## monoclinic ordered K0.5Na0.5ZrO3 (Cm)
r²SCAN+D3(BJ) results
remark: doubtful: the cell and its end members may not have kept one structure
mixing energy relative to KZrO3 and NaZrO3 in the C2/m structure: 7.885 meV/atom